Formula  Symmetry  expt.  Functional  Computed band gap [eV]
KLiSn2Te3  No. 186  -  HSEsol  1.37
CaZnP2  No. 11  -  HSE06  0.68
Be9Sb2SiTe8  No. 25  -  HSE06  0.81
BaZrO3  No. 140  BaZrO3 (cubic perovskite, Pm-3m): band gap = 5.3 eV  HSE06  4.73